DFT results

* ZrSrP$_2$O$_8$ in C2/m, monoclinic: DFT (r2SCAN) average distance from the P site to its 4 nearest neighbors 1.538 Å